Calculated properties

Crystal; Symmetry; Functional; Result
trigonal MnPbAgBr6; P312; r2SCAN+U+rVV10; "magnetic moment at the Ag site -0.22 μ_B; magnetic moment at the Mn site 4.52 μ_B; magnetic moment at the Br site -0.07 μ_B"
cubic Al7Ta; Fm-3m; r2SCAN; electronic density of states at the Fermi level N(EF) 0.52 per eV per atom